Calculated properties

Formula  Symmetry  System  Method  Lattice parameter along the a axis [Å]  Lattice parameter c [Å]  Average bond length at the dopant site (6 nearest neighbors) [Å]  Change in cell volume per atom [%]
rutile CrO2  P42/mnm  Fe substituting for Cr, 25% Fe  PBEsol  4.372  2.856  1.872  -2.174